First-principles data

Crystal & Case & Theory & Remark & Result \\
\hline
amorphous SiO$_{2}$ bearing 4.1 OH groups per square nanometer & N atom (in a molecule with no bond to the surface; bonded to 2 C; accepting an H bond from O) of intact adsorbed 1,2,4-triazole, 0.69 nm⁻² coverage & HSE06 ΔSCF on r²SCAN+rVV10 geometries & its lab check passed, but had no case like this; one small patch, and a learned potential made the glass; the surface is metastable, as it has a lower form & N 1s BE (vs. E$_{vac}$ of the adsorbate-free surface, one-point calibration to experiment) 405.37 eV \\
amorphous Si$_{3}$N$_{4}$ surface with 4.3 NH$_{2}$ and 4.3 NH groups per nm² & surface N atom (bonded to 2 H and Si, and to Si of the adsorbate; 0.9 Å below the adsorbate-free surface's top heavy atom) beside intact adsorbed SiF4, 0.86 nm⁻² coverage & r²SCAN ΔSCF on r²SCAN+rVV10 geometries & its lab check passed, but had no case like this; one small patch, and a learned potential made the glass; the surface is metastable, as it has a lower form; at best metastable, as a reacted form is lower & N 1s BE (vs. E$_{vac}$ of the adsorbate-free surface, one-point calibration to experiment) 403.70 eV; N 1s BE shift from the substrate signal 2.68 eV; N 1s XPS shift due to initial-state effects, measured from the substrate's own peak 1.89 eV; screening component of the substrate-referenced nitrogen 1s binding-energy shift 0.79 eV \\